Calculated properties

compound; space group; case; functional; remark; result
monoclinic hafnia; P21/c; osmium on the hafnium site, net spin 1 μB at charge -3 and 0 μB at charge -4, in a metastable form at charge -3; HISS; one charge is never the lowest (negative U); "mass-weighted lattice relaxation ΔQ between the -3 and -4 charge states 2.39 amu^½ Å; maximum ionic displacement between the -3 and -4 charge states 0.14 Å"
β-silicon nitride; -; silicon on the nitrogen site, on the N site with 3 Si neighbours at a mean 1.73 Å, net spin 1 μB at charge +2 and 0 μB at charge +1; HSE06; -; "mass-weighted lattice relaxation ΔQ between the +2 and +1 charge states 1.16 amu^½ Å; maximum ionic displacement between the +2 and +1 charge states 0.11 Å"